Computed values

B4 zinc monoxide, Pb replacing Zn, electrically neutral, 1x10^20 defects/cc | PBEsol (partly with r²SCAN force constants) + T-matrix and Boltzmann transport (remark: the same calculation in r2SCAN missed its lab check) | mean phonon-defect scattering rate τ⁻¹ at a frequency of 1.5 THz: 180 ns⁻¹ | mean phonon-defect scattering rate τ⁻¹ at a frequency of 2 THz: 42 ns⁻¹ | mean phonon-defect scattering rate τ⁻¹ at a frequency of 3 THz: 48 ns⁻¹ | mean phonon-defect scattering rate τ⁻¹ at a frequency of 4 THz: 45 ns⁻¹
IGZO (R3m), Co replacing Zn, ordered cell, 1 × 10²⁰ defects per cm³, each with charge +1 and 4 unpaired electrons, no phonon scattering by free carriers | HSE06 (partly with r²SCAN force constants) + T-matrix and Boltzmann transport (remark: the same calculation in r2SCAN missed its lab check on dopants that give free carriers; the defect's scattering is probably a little low; leaves out scattering by the defect's spin or reorientation; the change in the bonds probably reaches beyond the atoms calculated; the real, disordered material conducts heat much less well) | mean phonon-defect scattering rate τ⁻¹ at a frequency of 0.5 THz: 0.0046 ns⁻¹ | mean phonon-defect scattering rate τ⁻¹ at a frequency of 1 THz: 0.093 ns⁻¹ | mean phonon-defect scattering rate τ⁻¹ at a frequency of 1.5 THz: 0.77 ns⁻¹ | mean phonon-defect scattering rate τ⁻¹ at a frequency of 2 THz: 4.8 ns⁻¹ | mean phonon-defect scattering rate τ⁻¹ at a frequency of 3 THz: 31 ns⁻¹ | mean phonon-defect scattering rate τ⁻¹ at a frequency of 4 THz: 26 ns⁻¹
β-Ga2O3 (C2/m), Ba on Ga's site, tetrahedral Ga site, charge -1, no free-carrier scattering, 1e20 defects/cm³ | HSE06 (partly with r²SCAN force constants) + T-matrix and Boltzmann transport (remark: the same calculation in r2SCAN missed its lab check on dopants that give free carriers; the defect's scattering is probably a little low; the longest shear waves are probably too slow) | mean phonon-defect scattering rate τ⁻¹ at a frequency of 1 THz: 4.6 ns⁻¹
zinc-blende ZnSe (F4̄3m), vacant Zn lattice site, defects of charge -2 at 1 × 10²⁰ cm⁻³, no scattering by free electrons or holes | HSE06 (partly with r²SCAN force constants) + T-matrix and Boltzmann transport (remark: the same calculation in r2SCAN missed its lab check on dopants that give free carriers; the defect's scattering is probably a little low; a lower structure may have been missed; this charge state may not be the stable one) | mean phonon-defect scattering rate τ⁻¹ at a frequency of 0.5 THz: 0.20 ns⁻¹ | mean phonon-defect scattering rate τ⁻¹ at a frequency of 1 THz: 4.3 ns⁻¹ | mean phonon-defect scattering rate τ⁻¹ at a frequency of 1.5 THz: 29 ns⁻¹ | mean phonon-defect scattering rate τ⁻¹ at a frequency of 2 THz: 53 ns⁻¹ | mean phonon-defect scattering rate τ⁻¹ at a frequency of 3 THz: 87 ns⁻¹
zinc-blende indium monoarsenide (F4̄3m), Bi replacing As, electrically neutral, 1x10^20 defects/cc | PBEsol (partly with r²SCAN force constants) + T-matrix and Boltzmann transport (remark: the same calculation in r2SCAN missed its lab check; the host's gap nearly or wholly closes in this functional) | mean phonon-defect scattering rate τ⁻¹ at a frequency of 0.5 THz: 0.18 ns⁻¹ | mean phonon-defect scattering rate τ⁻¹ at a frequency of 1 THz: 87 ns⁻¹ | mean phonon-defect scattering rate τ⁻¹ at a frequency of 1.5 THz: 37 ns⁻¹ | mean phonon-defect scattering rate τ⁻¹ at a frequency of 2 THz: 37 ns⁻¹
zinc-blende indium monophosphide, B replacing P, neutral charge state, spin moment 2 μB, defect density 1×10²⁰ cm⁻³ | HSE06 (partly with r²SCAN force constants) + T-matrix and Boltzmann transport (remark: the same calculation in r2SCAN missed its lab check; leaves out scattering by the defect's spin or reorientation; rough, as its electronic state depends on the k-points) | mean phonon-defect scattering rate τ⁻¹ at a frequency of 0.5 THz: 10 ns⁻¹ | mean phonon-defect scattering rate τ⁻¹ at a frequency of 1 THz: 72 ns⁻¹ | mean phonon-defect scattering rate τ⁻¹ at a frequency of 1.5 THz: 35 ns⁻¹ | mean phonon-defect scattering rate τ⁻¹ at a frequency of 2 THz: 46 ns⁻¹ | mean phonon-defect scattering rate τ⁻¹ at a frequency of 3 THz: 51 ns⁻¹
wurtzite GaN (P63mc), B on N's site, charge -1, 1 unpaired electron, no free-carrier scattering, 1e20 defects/cm³ | HSE06 (partly with r²SCAN force constants) + T-matrix and Boltzmann transport (remark: the same calculation in r2SCAN missed its lab check on dopants that give free carriers; the defect's scattering is probably a little low; leaves out scattering by the defect's spin or reorientation; the change in the bonds probably reaches beyond the atoms calculated; from a small supercell, whose images affect the defect strongly) | mean phonon-defect scattering rate τ⁻¹ at a frequency of 1 THz: 0.59 ns⁻¹ | mean phonon-defect scattering rate τ⁻¹ at a frequency of 1.5 THz: 3.4 ns⁻¹ | mean phonon-defect scattering rate τ⁻¹ at a frequency of 2 THz: 13 ns⁻¹ | mean phonon-defect scattering rate τ⁻¹ at a frequency of 3 THz: 92 ns⁻¹ | mean phonon-defect scattering rate τ⁻¹ at a frequency of 4 THz: 83 ns⁻¹ | mean phonon-defect scattering rate τ⁻¹ at a frequency of 6 THz: 46 ns⁻¹
4H-carborundum, Ni interstitial, 4H polytype, charge +1, 1 unpaired electron(s), no free-carrier scattering, 1×10²⁰ defects/cm³ | HSE06 (partly with r²SCAN force constants) + T-matrix and Boltzmann transport (remark: the same calculation in r2SCAN missed its lab check on dopants that give free carriers; the defect's scattering is probably a little low; leaves out scattering by the defect's spin or reorientation; rough, as its electronic state depends on the k-points) | mean phonon-defect scattering rate τ⁻¹ at a frequency of 2 THz: 0.64 ns⁻¹ | mean phonon-defect scattering rate τ⁻¹ at a frequency of 3 THz: 9.7 ns⁻¹ | mean phonon-defect scattering rate τ⁻¹ at a frequency of 4 THz: 79 ns⁻¹ | mean phonon-defect scattering rate τ⁻¹ at a frequency of 6 THz: 170 ns⁻¹ | mean phonon-defect scattering rate τ⁻¹ at a frequency of 8 THz: 110 ns⁻¹ | mean phonon-defect scattering rate τ⁻¹ at a frequency of 12 THz: 93 ns⁻¹
baddeleyite (zirconium oxide), Ni interstitial, defects of charge +2 at 1 × 10²⁰ cm⁻³, no scattering by free electrons or holes | HSE06 (partly with r²SCAN force constants) + T-matrix and Boltzmann transport (remark: the same calculation in r2SCAN missed its lab check on dopants that give free carriers; the defect's scattering is probably a little low; the host's anharmonic force constants fit less well than usual) | mean phonon-defect scattering rate τ⁻¹ at a frequency of 1.5 THz: 2.6 ns⁻¹ | mean phonon-defect scattering rate τ⁻¹ at a frequency of 2 THz: 6.2 ns⁻¹ | mean phonon-defect scattering rate τ⁻¹ at a frequency of 3 THz: 28 ns⁻¹ | mean phonon-defect scattering rate τ⁻¹ at a frequency of 4 THz: 99 ns⁻¹ | mean phonon-defect scattering rate τ⁻¹ at a frequency of 6 THz: 140 ns⁻¹ | mean phonon-defect scattering rate τ⁻¹ at a frequency of 8 THz: 140 ns⁻¹